According to PBEsol, ZnPtSi4N4 (space group P4_2/mcm, #132) has a cell volume per atom of 29.1 Å^3/atom.